Computed values

r²SCAN predicts that Pd on In's site in InAlP2 in P-4m2 has a distance from the Pd atom to its nearest neighbour, P (charge +1) of 2.37 Å, a displacement of the Pd atom from the lattice site (charge +1) of 0.02 Å, a distance from the Pd atom to its nearest neighbour, P (charge 0) of 2.36 Å, a displacement of the Pd atom from the lattice site (charge 0) of 0.05 Å, a distance from the Pd atom to its nearest neighbour, P (charge -2) of 2.36 Å and a displacement of the Pd atom from the lattice site (charge -2) of 0.05 Å.